Compound, Case, Functional, Shortest bond length between an N atom of the adsorbate and an Ta atom of the surface [angstrom]
Ti(NMe2)4 adsorbed on clean Ta(110), "coverage 0.81 × 10¹⁴ cm⁻², molecular state", vdW-DF2, 2.29